{"compound": "rhombohedral Zr3O", "space_group": "R-3c", "system": "uniaxial strain ∥ [11-20]: +0.75%", "method": "DFT (r2SCAN)", "density of states within about 0.2 eV of the Fermi energy [states/eV per atom]": 0.380, "strain-induced change in total energy [meV/atom]": 0.463, "uniaxial normal stress (compression negative) [GPa]": 1.074}
{"compound": "cubic Nb2TaMo", "space_group": "Fm-3m", "system": "in the Nb2WMo lattice", "method": "hybrid DFT (HSE06)", "density of states within about 0.2 eV of the Fermi energy [states/eV per atom]": 0.843, "average electron speed at the Fermi level [10⁵ m/s]": 7.581}
{"compound": "orthorhombic Ta3Co5", "space_group": "Cmmm", "method": "LAK", "density of states within about 0.2 eV of the Fermi energy [states/eV per atom]": 0.800}
{"compound": "tetragonal MgPdAu6", "space_group": "I4/mmm", "system": "(001) plane strained biaxially by -2.4%", "method": "DFT (r2SCAN)", "density of states within about 0.2 eV of the Fermi energy [states/eV per atom]": 0.269, "mean in-plane stress (negative in compression) [GPa]": -2.846}